With DFT (r2SCAN), we obtain for substitutional Zr on the Zn site (Zr_{Zn}) in cubic Zn4SeS3 (P-43m) (an ordered alloy) a distance between Zr and its nearest neighbor S in the +1 charge state of 2.49 angstrom, a Zr displacement from the ideal lattice site, charge state +1 of 0.10 angstrom, a distance between Zr and its nearest neighbor S in the 0 charge state of 2.53 angstrom and a Zr displacement from the ideal lattice site, charge state 0 of 0.08 angstrom.